Simulation summary

We ran DFT-LDA on PbSnCd₂PAs₃ (space group P1, #1) (remark: doubtful: it includes the strain energy of another functional's geometry) and found that its alloy formation enthalpy from the C2 parent compounds Cd₂Sn₂PAs₃ and Cd₂Pb₂PAs₃ is 0.455 meV atom⁻¹.